Simulation summary

r2SCAN+rVV10 predicts that a neutral missing Se atom (VSe) (site 2 of 5) in Hg<sub>2</sub>Zn<sub>3</sub>Se<sub>5</sub> [Cm] (30-atom supercell, elemental reference states) has a formation enthalpy of 1.4 eV.

HSE06 predicts that neutral N in an interstitial position (N<sub>i</sub>) in PdCuIn<sub>4</sub> [I422] (24-atom supercell, elemental reference states) (remark: doubtful: it includes the strain energy of another functional's geometry) has a formation enthalpy of 1.5 eV.

MACE-MPA-0 (machine-learned potential) gives a Ni atom occupying a Cu lattice site (NiCu) in CoCu<sub>2</sub>Al<sub>4</sub> [C2/m] (1/10 substitution) a substitutional energy of -0.7 eV.

r2SCAN+rVV10 gives the (001) face of ScNi<sub>8</sub>P<sub>2</sub> [C2/m] (slab thickness = 20.2 Å) a vacuum work function of 4.7 eV.

PBEsol gives a Mg atom occupying a Sc lattice site (MgSc) in ScRh<sub>3</sub>C [Pm-3m] (1/8 substitution) (remark: doubtful: the moment doesn't fit the electron count, so bands are partly filled on this k-mesh) a total magnetization of the cell of 0.724 μB and a largest on-site spin moment of 0.032 μB.

HISS+SOC gives the (100) face of MgPb<sub>4</sub>Se<sub>5</sub> [C2/m] (slab thickness = 12.2 Å) an electron affinity of 3.7 eV.

PBEsol+D3 predicts that Cs<sub>2</sub>PbSnGeTe<sub>4</sub> [Cm] (remark: doubtful: it includes the strain energy of another functional's geometry) has a Cs<sub>2</sub>PbSn<sub>2</sub>Te<sub>4</sub>–Cs<sub>2</sub>PbGe<sub>2</sub>Te<sub>4</sub> mixing energy (C2/m endmembers as reference) of -4.188 meV atom⁻¹.

vdW-DF3-opt2 gives vysotskite (PdS) a calculated energy separation between the highest filled and lowest empty states of 0.000 eV.